Calculated properties

r²SCAN run on ordered Sn0.25Si0.75C (space group P3m1), N substitutional on C (site 1 of 4), at a (0001) biaxial strain of -1.5% (ordered structure's axes), site fraction 1/16 finished: energy of substitution = 0.33 eV